* SrCaLaIn5As6 in P3m1, (11-20) surface: r²SCAN (remark: on (11−20), with the saddle 0.28 eV below the gas) energy barrier for dissociating gaseous NH3 on the surface (r²SCAN) 0.00 eV
* orthorhombic ZnSnN2 in Pna21, (120) surface: r²SCAN (remark: on (120), with the saddle 1.31 eV below the gas) energy barrier for dissociating gaseous NH3 on the surface (r²SCAN) 0.00 eV
* Hf2NbMo2C4H (010) in C2/m: r²SCAN (remark: on (010), N next to Hf, H to Hf and Mo) energy barrier for dissociating gaseous NH3 on the surface (r²SCAN) 0.10 eV, kinetic barrier to dissociation of surface-bound NH3 with the r2SCAN meta-GGA 1.12 eV, E_TS for NH3 dissociation in r2SCAN 0.1 eV
* Al2TeS2 (110) in I4_1md: r²SCAN (remark: on (110), with the saddle 0.47 eV below the gas) energy barrier for dissociating gaseous NH3 on the surface (r²SCAN) 0.00 eV
* antiperovskite PbSr3O (110) in Pm-3m: r²SCAN (remark: on (110), with the saddle 0.47 eV below the gas) energy barrier for dissociating gaseous NH3 on the surface (r²SCAN) 0.00 eV
* SnBa4Ge (100) in P2_1/m: r²SCAN (remark: on (100), N next to Ba, H to Ba and Ge) energy barrier for dissociating gaseous NH3 on the surface (r²SCAN) 0.00 eV, kinetic barrier to dissociation of surface-bound NH3 with the r2SCAN meta-GGA 0.60 eV, E_TS for NH3 dissociation in r2SCAN 0 eV
* Zr3ScC4 (001) in I4/mmm: r²SCAN (remark: on the ScZrC2 side of (001)) energy barrier for dissociating gaseous NH3 on the surface (r²SCAN) 0.00 eV
* Y5SiTe4 (001) in I4/m: r²SCAN (remark: on (001), N next to Y, H to Si and Y) energy barrier for dissociating gaseous NH3 on the surface (r²SCAN) 0.09 eV, E_TS for NH3 dissociation in r2SCAN 0.09 eV